Al₂GaSb₃ (space group Imm2) / r2SCAN meta-GGA / cell volume per atom 29.3 Å³ per atom
IrMoNb₂ (space group Fm3̄m) / r2SCAN meta-GGA / cell volume per atom 16.3 Å³ per atom
Al₂Ti₃Zr₃Si (space group P6̄2m) / r2SCAN+SOC / cell volume per atom 18.7 Å³ per atom
Al3GaSiO8 (space group Cm) / r2SCAN meta-GGA / cell volume per atom 9.8 Å³ per atom